First-principles data

Within r²SCAN, N1 Ti4(11-2) (C2/m, monoclinic) is found to have an E_surf of 2.15 J/m2.
tetragonal Na3PS4(101) was studied in r2SCAN+rVV10 (remark: may be polar), where its E_surf equals 0.69 J/m2.
In4 S5 Se1(001) (Imma, orthorhombic) was studied in r²SCAN, where its E_surf equals 0.25 J/m2.
Within r2SCAN+rVV10, Ag2 Br1 I3(01-2) (P-1, triclinic) is found to have an E_surf of 0.23 J/m2.